DFT results

Crystal, Case, Theory, Remark, Result
isolated slab with 8 metal-atom layers built from bulk P21/c ZrO2 in the (-101) orientation, with 3 NH3 taken up on each face per 35 Å² cell, r2SCAN+rVV10, not checked against measurements; some molecules are loosely bound and turn easily; sensitive to the arrangement of H, mean bond length in cation layer 1 (counted from the face with the higher vacuum level) 2.147 Å; mean bond length in cation layer 2 (counted from the face with the higher vacuum level) 2.147 Å; mean bond length in cation layer 3 (counted from the face with the higher vacuum level) 2.144 Å; mean bond length in cation layer 4 (counted from the face with the higher vacuum level) 2.143 Å; mean bond length in cation layer 5 (counted from the face with the higher vacuum level) 2.143 Å; mean bond length in cation layer 6 (counted from the face with the higher vacuum level) 2.143 Å
a free-standing (111) film of 2 cation layers cut from monoclinic (P21/c) Hf0.5Zr0.5O2, "Hf and Zr in alternate planes, in-plane lattice relaxed, with areas as cut, bare", r2SCAN+rVV10, "not checked against measurements; the film left that phase as it relaxed, and what it became depends on the search", "mean bond length in cation layer 1 (counted from the surface, mean of both faces) 2.148 Å"